Simulation summary

We ran r2SCAN on helium trapped by the nitrogen vacancy in hafnium nitride [Fm3̄m] (3 Hf and 3 N around the helium atom) and found that its closest He-Hf contact is 1.97 angstrom, its closest He-N contact is 2.30 angstrom and its distance from He to the nearest ideal N lattice site (vacant) is 1.21 angstrom.